DFT results

Compound; Space group; Case; Functional; Formation energy [eV]
In5GaSb6; P2, No. 3; neutral missing In atom (site 1 of 3), 24 atoms per supercell, pure elements as reference; DFT-PBEsol; 2.24
NpAs2; P4/nmm; neutral Np interstitial, 24-atom cell, Np-rich; MACE-MPA-0 (machine-learned potential); 2.49